crystal; case; functional; remark; result
oxygen vacancy in TaN(001)/a-SiO2/TaN(001) stack with oxygen content raised by 4.0 atoms per nm²; mixed Si/Ta site (1 Si, 1 Ta), 2.0 Å from the electrode's outermost plane at interface 2, 8.0×10¹³ cm⁻²; r2SCAN; "one site in one model; only its sign was checked against measurements"; shift of the metal/oxide barrier for electrons (positive toward higher effective work function) 0.12 eV
reaction 3 Ir(EtCp)(cod)(g) + 5 SiH4(g) → Ir3Si5(s) + 3 cyclo[C(CHCH3)CHCHCHCH](g) + 3 CHCCCH(g) + 6 C2H2(g) + 41/2 H2(g); cod: 1,5-cyclooctadiene; ωB97M(2) with measured sublimation enthalpies and rev-vdW-DF2's formation energy of the solid; the same calculation in ωB97M-V missed its lab check; ΔH(298 K) of reaction 27.23 eV
iPrOH adsorbed on amorphous InGaZnO4 with 6.9 OH per nm²; coverage 0.86 per nm², intact; r2SCAN+rVV10; "one small patch, and a learned potential made the glass; the surface is metastable, as it has a lower form"; "Bader net charge on the adsorbed molecule or its fragments 0.02 e; vacuum level shift upon adsorption -0.43 eV"
amorphous phase of In-Ga-Zn-O with 2:1:1 cation stoichiometry; "Ga atom (bonded to 4 O; 3.22 Å from the defect) at an O vacancy holding one H (charge -1; as H on metal; the missing O was bonded to 2 Ga and 1 Zn; nearest metals Ga at 1.7 Å, Ga at 1.9 Å, Zn at 2.4 Å, Ga at 2.6 Å and Ga at 3.7 Å)"; r2SCAN; "not checked against measurements; a learned potential made the glass; the structure isn't a minimum in HSE06; metals trap two of the electrons, and in HSE06 such forms are almost never as stable as charge +1; without the cell's charged background, about 0.2 eV higher per unit of positive charge; with the core hole its sign may differ"; "ΔEB(Ga 1s, initial state) with respect to the pristine-film Ga average -0.05 eV; change in the atom's initial-state Ga 1s binding energy on introducing the defect -0.03 eV"
isolated neutral Mg–Os diatomic system; most stable electronic state found, plus sign indicates excess positive charge on the Os side; scalar-relativistic r2SCAN; -; "dipole at 1.2 Å internuclear separation -1.79 D; dipole at 1.3 Å internuclear separation -1.68 D; dipole at 1.4 Å internuclear separation -0.26 D; dipole at 1.5 Å internuclear separation -1.86 D; dipole at 1.6 Å internuclear separation -2.01 D; dipole at 1.8 Å internuclear separation -2.21 D"
wurtzite ZnO; N substituting for O neighboring a vacancy on the Zn sublattice, charge 0, spin 1/2, about C1 symmetry, nucleus: Zn with 4 O at 1.93 to 2.07 Å, 2.9 Å from the atom with the most spin; HSE06; this charge is never the stable one; "eQV_zz/h (⁶⁷Zn) 24.3 MHz; asymmetry of the EFG tensor 0.28; Voronoi spin population of the atom 0.003 electrons; d-orbital spin population in the atom's PAW sphere 0.002 electrons"
the aqueous cleavage of the Si-O bond of Si(CH3)2(OH)-OSi(OH)3 (a cluster model of a low-k organosilicate) by HF with H3O⁺; 3 further explicit waters, etchant at 1 mol/L, its parts already together, direct path with no adduct; r2SCAN-D4/SMD//B3LYP-D4; this method missed its lab check; "Gibbs energy change ΔG for forming the prereaction complex from the separated reactants at 25 °C 8.0 kJ mol⁻¹; ΔG(TS) vs. isolated reactants at 25 °C (Si–F formation, Si–O scission, 3 H transfers) 72.3 kJ mol⁻¹; G_rel of the product complex (25 °C, reference: infinitely separated reactants) 4.4 kJ mol⁻¹"
SiO2(101) (α-cristobalite, single SiOH: 4.9 nm⁻²); Y atom (bonded to 15 C, and to O of the surface) of intact adsorbed YCp3, surface coverage 0.61 nm⁻²; r2SCAN ΔSCF on r2SCAN+rVV10 geometries; "not checked against measurements; less sure for a transition metal in a compound"; "core-level Y 3d5/2 binding-energy shift (relative to Y bonded to 15 C in gaseous YCp3) -0.53 eV; initial-state part of the Y 3d5/2 shift (relative to Y bonded to 15 C in gaseous YCp3) 0.03 eV; final-state (screening) part of the Y 3d5/2 shift (relative to Y bonded to 15 C in gaseous YCp3) -0.56 eV"
the reaction OC(O)C(O)O* → 2 CO2* on Cu(111); -; harmonic transition-state theory on RPBE//rev-vdW-DF2; -; "log10(kf/s⁻¹) at 200 °C 10.6; log10(kf/s⁻¹) at 300 °C 11.3; log10(kf/s⁻¹) at 400 °C 11.9; log10 of the backward rate constant in site⁻¹ s⁻¹ at 300 °C and unit coverages -10.2"
rutile TiO2; (101) film clamped to the lattice of IrO2, space group P21/c, the ideal rutile cell's axes, single domain at 0 K and fixed strain; r2SCAN+rVV10 with PBEsol's Born charges and ε∞; "this method missed its lab check; functionals disagree over twofold along one direction; undoped rutile TiO2 comes out much too soft"; "smallest principal component of the static permittivity tensor 166; second-largest principal static dielectric constant 248; static relative permittivity εr (maximum principal value) 334"
C2H4* on Si-terminated TaSi2(10-12); -; optB88-vdW//rev-vdW-DF2; the same calculation in rev-vdW-DF2 missed its lab check on binding energies; "adsorption free energy in the harmonic approximation at 200 °C and 10 Pa 0.27 eV; adsorption free energy in the harmonic approximation at 300 °C and 10 Pa 0.53 eV; adsorption free energy in the harmonic approximation at 400 °C and 10 Pa 0.79 eV"
gas-phase reaction Hf(OMe)4(SMe2) → Hf(OMe)4 + Me2S; -; a collision-limit estimate on CCSD(T)//PBE0-D3(BJ); "not checked against measurements; at the collision or kT/h limit"; upper bound on log10(k∞/s⁻¹) at 200 °C 13.0